DFT results

| Compound | Space group | Method | Bulk modulus [GPa] |
|---|---|---|---|
| ZrSi2 | Cmcm | r2SCAN | 133 |